MoN2 (No. 187); r2SCAN; volume 9.4 Å³/atom